Simulation summary

Bi3Se4Br (#12) / derived from AMSET without the carriers' screening of phonons (r2SCAN's bands fitted to HSE06's, with spin-orbit coupling), and from the phonons' Boltzmann equation (r2SCAN+rVV10) / maximum p-type thermoelectric figure of merit at 600 K (κ_L scaled from 300 K) 0.345
wurtz-stannite Cu2HgSiS4 / derived from AMSET without the carriers' screening of phonons (r2SCAN's bands fitted to HSE06's, with spin-orbit coupling), and from the phonons' Boltzmann equation (r2SCAN) / maximum p-type thermoelectric figure of merit at 600 K (κ_L scaled from 300 K) 0.562
Pb2P2Se6 (#14) / derived from AMSET without the carriers' screening of phonons (r2SCAN's bands fitted to HSE06's, with spin-orbit coupling), and from the phonons' Boltzmann equation (r2SCAN+rVV10) / maximum p-type thermoelectric figure of merit at 600 K (κ_L scaled from 300 K) 0.69
Zn4Se3S (#160) / derived from AMSET without the carriers' screening of phonons (r2SCAN's bands fitted to HSE06's, with spin-orbit coupling), and from the phonons' Boltzmann equation (r2SCAN+rVV10) / maximum p-type thermoelectric figure of merit at 600 K (κ_L scaled from 300 K) 0.046
K3AsSe3 (#198) / derived from AMSET without the carriers' screening of phonons (r2SCAN's bands fitted to HSE06's, with spin-orbit coupling), and from the phonons' Boltzmann equation (r2SCAN+rVV10) / maximum p-type thermoelectric figure of merit at 600 K (κ_L scaled from 300 K) 0.085
copper gallium aluminum telluride (Cu2GaAlTe4) (#82) / derived from AMSET without the carriers' screening of phonons (r2SCAN's bands fitted to HSE06's, with spin-orbit coupling), and from the phonons' Boltzmann equation (r2SCAN+rVV10) / maximum p-type thermoelectric figure of merit at 600 K (κ_L scaled from 300 K) 0.246
cadmium zinc sulfide (CdZn3S4) (#31) / derived from AMSET without the carriers' screening of phonons (r2SCAN's bands fitted to HSE06's, with spin-orbit coupling), and from the phonons' Boltzmann equation (r2SCAN) / maximum p-type thermoelectric figure of merit at 600 K (κ_L scaled from 300 K) 0.099
Bi4Te3Se3 (R3m) / derived from AMSET without the carriers' screening of phonons (r2SCAN's bands fitted to HSE06's, with spin-orbit coupling), and from the phonons' Boltzmann equation (r2SCAN+D4) / maximum p-type thermoelectric figure of merit at 600 K (κ_L scaled from 300 K) 0.36